Computed values

crystal; symmetry; case; theory; remark; result
FeAuTe2; P-3m1; (10-10) slab, thickness t = 7.2 Å; PW91; doubtful; density of states within about 0.2 eV of the Fermi energy 1.073 states/eV per atom
ordered Sn0.5Ge0.5O2; I41/a; -; GGA-PBE; -; "lattice parameter a 4.866 Å; c-axis length 10.96 Å; crystal density 6.533 g/cm³; mean nearest-neighbor separation 1.853 Å; minimum nearest-neighbour distance 1.803 Å"